Crystal & Symmetry & Method & Result \\
\hline
tetragonal La₂Co₄GeSi₃ & P4mm & r2SCAN & Ge 4s orbital occupancy per atom 1.4; EF-referenced center of mass of the occupied Ge 4s partial DOS -9.10 eV; Ge 4p orbital occupancy per atom 3.0; EF-referenced center of mass of the occupied Ge 4p partial DOS -3.22 eV; Si 3p orbital occupancy per atom 3.0; EF-referenced center of mass of the occupied Si 3p partial DOS -3.30 eV \\
tetragonal TiPd₄Zn₂In & P4/mmm & r2SCAN & In 5s orbital occupancy per atom 1.2; EF-referenced center of mass of the occupied In 5s partial DOS -6.82 eV; In 5p orbital occupancy per atom 2.6; EF-referenced center of mass of the occupied In 5p partial DOS -3.81 eV \\
tetragonal Rb₂KSbS₄ & I4̄2m & r2SCAN+rVV10 & Rb 4p orbital occupancy per atom 6.0; occupied Rb 4p band center relative to the valence band maximum -9.76 eV; K 3p orbital occupancy per atom 6.0; occupied K 3p band center relative to the valence band maximum -12.61 eV; Sb 5s orbital occupancy per atom 1.3; occupied Sb 5s band center relative to the valence band maximum -9.90 eV \\
K2BaMgBr6 & P21/c & r2SCAN+rVV10 & K 3p orbital occupancy per atom 6.0; occupied K 3p band center relative to the valence band maximum -11.70 eV; Ba 5p orbital occupancy per atom 6.0; occupied Ba 5p band center relative to the valence band maximum -10.99 eV; Br 4p orbital occupancy per atom 5.8; occupied Br 4p band center relative to the valence band maximum -0.92 eV \\
Ba2WO5 & Pnma & r2SCAN & Ba 5p orbital occupancy per atom 5.9; occupied Ba 5p band center relative to the valence band maximum -10.62 eV; W 5d orbital occupancy per atom 3.1; occupied W 5d band center relative to the valence band maximum -3.95 eV; O 2p orbital occupancy per atom 5.1; occupied O 2p band center relative to the valence band maximum -2.04 eV \\
cubic AuInSn & F4̄3m & r2SCAN & Sn 5s orbital occupancy per atom 1.5; EF-referenced center of mass of the occupied Sn 5s partial DOS -7.22 eV; Sn 5p orbital occupancy per atom 2.6; EF-referenced center of mass of the occupied Sn 5p partial DOS -3.59 eV \\
triclinic Hg₃Te₃SO₁₂ & P1̄ & r2SCAN+rVV10 & S 3p orbital occupancy per atom 1.2; occupied S 3p band center relative to the valence band maximum -6.35 eV; O 2p orbital occupancy per atom 5.0; occupied O 2p band center relative to the valence band maximum -2.97 eV \\
monoclinic IrO(PO₄) & C2/c & r2SCAN & Ir 5d orbital occupancy per atom 6.4; EF-referenced center of mass of the occupied Ir 5d partial DOS -4.31 eV; P 3p orbital occupancy per atom 1.0; EF-referenced center of mass of the occupied P 3p partial DOS -6.42 eV; O 2p orbital occupancy per atom 4.9; EF-referenced center of mass of the occupied O 2p partial DOS -4.32 eV \\
tetragonal Ta₃Mn₃N & I4₁md & r2SCAN & Ta 5d orbital occupancy per atom 3.9; EF-referenced center of mass of the occupied Ta 5d partial DOS -2.76 eV; Mn 3d orbital occupancy per atom 5.7; EF-referenced center of mass of the occupied Mn 3d partial DOS -2.85 eV; N 2p orbital occupancy per atom 4.1; EF-referenced center of mass of the occupied N 2p partial DOS -6.49 eV \\
tetragonal Sr₂MgGa & P4/mmm & r2SCAN & Ga 4s orbital occupancy per atom 1.7; EF-referenced center of mass of the occupied Ga 4s partial DOS -5.65 eV; Ga 4p orbital occupancy per atom 2.9; EF-referenced center of mass of the occupied Ga 4p partial DOS -1.06 eV \\
hexagonal Na₃Ba₃As₂P & P6̄2m & r2SCAN+rVV10 & P 3p orbital occupancy per atom 4.8; occupied P 3p band center relative to the valence band maximum -1.28 eV \\
rhombohedral Pd₆Ag₂BP & R3̄ & r2SCAN & P 3p orbital occupancy per atom 3.6; EF-referenced center of mass of the occupied P 3p partial DOS -5.00 eV \\